Simulation summary

formula & space group & functional & remark & formation energy [eV per atom] \\
\hline
CuInSnSe₄ & Imma & PBEsol & - & -0.38 \\
InAl4P4As & R3m & PBEsol+D3(BJ) & doubtful: it includes the strain energy of another functional's geometry & -0.39 \\
ZrRh₈Sb₂ & Immm & r²SCAN & - & -0.41 \\
V₃Rh₅ & Amm2 & r2SCAN+rVV10 & - & -0.40 \\
NbMoS₂Se₂ & Imm2 & r2SCAN+rVV10 & - & -1.01 \\
Hf₄Rh₃Zn & I4/mmm & r2SCAN+SOC & doubtful: it includes the strain energy of another functional's geometry & -0.71 \\
Cu₄BeZnGe₂Se₆Te₂ & Pm & HSE06 & doubtful: it includes the strain energy of another functional's geometry & -0.41 \\
LaTl₅S₄ & C2/m & r2SCAN+rVV10+SOC & doubtful: it includes the strain energy of another functional's geometry & -0.91 \\